Calculated properties

We ran DFT-r2SCAN on GaSnO2F (#99) and found that its ΔEf is -1.96 eV atom⁻¹.
When GdCuGe (P63/mmc) is calculated with DFT-r2SCAN, the shear modulus is 58.6 GPa, the E is 145 GPa, the Poisson's ratio (μ) is 0.24, the mass density is 8.30 g/cm^3, the bulk modulus is 89.9 GPa and the universal anisotropy index A^U is 0.44.
When Hf3CoB7 (#63) is calculated with DFT-r2SCAN, the D(EF) with spin-orbit interaction is 0.26 per eV per atom and the cohesive energy per atom with spin-orbit coupling (SOC) is 6.84 eV atom⁻¹.
We ran DFT-r2SCAN on LaPd2PtSi (#107) and found that its interband ε2 at 0.5 eV is 67, its interband ε2 at 0.75 eV is 44, its interband ε2 at 1 eV is 35, its interband ε2 at 1.25 eV is 26, its interband ε2 at 1.5 eV is 19 and its interband ε2 at 2 eV is 19.